With DFT-PBEsol, we obtain for the vacancy-mediated Hf self-diffusion jump in hafnium disilicide (space group Cmcm, #63) (3.58 Å jump with fractional vector 0, -0.21, -0.5) (remark: not checked against measurements; another atom leaves its site on the way) a migration energy Em of 5.46 eV.